Computed values

According to r2SCAN, monoclinic sodium yttrium indium oxide Na3YIn2O6 in C2/m has a number of 4d electrons per yttrium atom in filled states of 1.2, a barycentre of the filled part of the Y 4d band referenced to the valence band edge Ev of -2.25 eV, a number of 5s electrons per indium atom in filled states of 0.6, a barycentre of the filled part of the In 5s band referenced to the valence band edge Ev of -4.19 eV, a number of 5p electrons per indium atom in filled states of 0.7 and a barycentre of the filled part of the In 5p band referenced to the valence band edge Ev of -2.36 eV.
According to r2SCAN+rVV10, monoclinic niobium molybdenum sulfide NbMoS4 in Pm has a number of 4d electrons per niobium atom in filled states of 4.0, a number of 4d electrons per molybdenum atom in filled states of 5.1, a barycentre of the filled part of the Mo 4d band referenced to the valence band edge Ev of -2.87 eV, a number of 3p electrons per sulfur atom in filled states of 4.3 and a barycentre of the filled part of the S 3p band referenced to the valence band edge Ev of -3.03 eV.
At the r2SCAN level, La2RhGa in P21/m shows a number of 5d electrons per lanthanum atom in filled states of 2.1, a centroid of the occupied La 5d PDOS (EF = 0) of -1.86 eV, a number of 4f electrons per lanthanum atom in filled states of 0.2, a centroid of the occupied La 4f PDOS (EF = 0) of -1.64 eV, a number of 4d electrons per rhodium atom in filled states of 8.3 and a centroid of the occupied Rh 4d PDOS (EF = 0) of -2.55 eV.
At the r2SCAN+rVV10 level, monoclinic C8H12O4S in P21 shows a number of 3p electrons per sulfur atom in filled states of 4.0 and a barycentre of the filled part of the S 3p band referenced to the valence band edge Ev of -2.12 eV.